First-principles data

When the (11-20) surface of PbSnSSe (R3m) (8.5 Å film) is calculated with HSE06@PBE, the theoretical band gap is 1.5 eV.
When TaTiSi₄ (Pmma, No. 51) is calculated with PW91 (remark: doubtful: it includes the strain energy of another functional's geometry), the formation energy is -0.4 eV/atom.
We ran PBE on a neutral Y vacancy in Y2ScInN4 (I4/mmm) (32-atom cell) (remark: doubtful: the moment doesn't fit the electron count, so bands are partly filled on this k-mesh) and found that its net spin moment of the cell is 1.337 μB and its largest spin moment on one atom is 0.211 μB.
We ran PBE+D3(BJ) on a nanosheet of GaInSeTe (P3m1, No. 156) (2 ML) and found that its cleavage energy is 0.3 J/m2.
When a nanosheet of ordered GeSe₀.₅Te₀.₅ (Pmc2₁, No. 26) (thickness 1 layer) is calculated with r²SCAN+rVV10, the cleavage energy is 0.4 J/m2.
When the (11-20) surface of MgSnN2 (P-6m2) (3.7 Å film) is calculated with LDA (remark: doubtful: it includes the strain energy of another functional's geometry), the surface energy is 1.3 J/m2.
We ran PBEsol on ordered Mg₀.₅Zn₀.₅O (R3̄m, No. 166) (-1.5% in-plane biaxial strain, (0001)-oriented (pseudocubic {111})) and found that its lattice constant a is 2.962 Å and its lattice constant c is 14.74 Å.
When TiMo4 (I4/m) is calculated with PBE, the formation energy is -0.1 eV/atom.